Simulation summary

Crystal; Symmetry; Method; Remark; Result
TmAl3(BO3)4; R32; r2SCAN; -; "n_o 1.775; n (E ∥ c) 1.702"
PrP; Fm-3m; r2SCAN with spin–orbit coupling; The undoped crystal's own electrons and holes change the coefficient by 10 μV/K or more up to 10²⁰ per cm³ at 300 K, up to 10²¹ at 600 K and up to 10²¹ at 900 K, and the second set's often at heavier doping and lower temperature too. Those values, of which some even have their sign reversed, hang on the overlap, and on giving electrons and holes the same relaxation time. r2SCAN can close a real gap. In the DFT code and without spin-orbit coupling, HSE06 gives these bands no gap; "intrinsic conductivity normalised by the relaxation time τ at room temperature 53 ×10¹⁸ per Ω m s; intrinsic conductivity normalised by the relaxation time τ at 600 K 56 ×10¹⁸ per Ω m s; intrinsic conductivity normalised by the relaxation time τ at 900 K 60 ×10¹⁸ per Ω m s"